formula, symmetry, case, theory, remark, result
gas-phase dissociative ionization e⁻ + BCpMe2 → BMe2 + Cp⁺ + 2 e⁻, -, -, r2SCAN-D4//ωB97X-D3(BJ), not checked against measurements, thermochemical threshold energy at 0 K 11.57 eV
a single Na adatom on Ir(111), -, -, RPBE, the same calculation in r2SCAN+rVV10 missed its lab check on barriers, hopping diffusion barrier in the easiest direction 0.019 eV
B out-diffusion at Al-terminated NiAl(100), -, "boron at 1.5 atoms per nm², moving from its lowest energy minimum at depths of 2.15 to 4.3 Å to its lowest at depths up to 2.15 Å", BEEF-vdW on rescaled rev-vdW-DF2 geometries, "not checked against measurements; run without spin, though it may be magnetic; a lower route may have been missed", overall barrier (without zero-point energy) 0.23 eV
elementary step Si3H8(ads) + I(ads) → SiH3SiH2SiH2(ads) + HI(ads) on Si-terminated TaSi2(10-12) at a precoverage of 6.5 I nm⁻², -, surface cell area 1.53 nm², r2SCAN+rVV10//rev-vdW-DF2, not checked against measurements; the surface itself rearranges; an adsorbed state may be short-lived; it may split as it lands; the search may have missed a lower arrangement of the layer, reaction energy (each species adsorbed separately) 0.90 eV
polar orthorhombic (Pca21) HfO2 with Ca on 6.25% of the cation sites and W on 6.25% of the cation sites, -, "stress-free, one quasi-random Hf28Ca2W2O64 cell", hybrid DFT (HSE06), not checked against measurements, lattice constant a 5.254 Å; lattice constant b 5.044 Å; lattice constant c 5.074 Å
"C vacancy near the 4H-SiC/nitrided SiO2 interface, polar faces", -, "0.8 Å into the 4H-SiC from interface 2, the C face, (000-1), of 4H-SiC against nitrided SiO2, at a site bonded to 1 O + 3 Si", hybrid DFT (HSE06), one site in one model; this method missed its lab check, isotropic Si-29 hyperfine coupling of the atom with the most spin (charge state +1) -171.5 MHz
alpha-quartz SiO2, -, "interstitial B atom (B_i), total spin moment of 1 μB in the 0 charge state and 0 μB in the -1 charge state, with a metastable structure in the -1 charge state", DFT (r2SCAN), one charge is never the lowest (negative U); this method missed its lab check, transition level above valence band (0/-1) 5.12 eV; transition level below conduction band (0/-1) 1.48 eV
wurtzite BeO, #186, "Zn–vacancy complex (ZnBe–VBe), most stable configuration on the diffusion path", hybrid DFT (HSE06), a rival form or path lies close; not checked against measurements, "relaxation volume (charge -2, Fermi level at the valence band top) 14.1 Å³; relaxation volume (charge -2, Fermi level at the conduction band bottom) -1.9 Å³"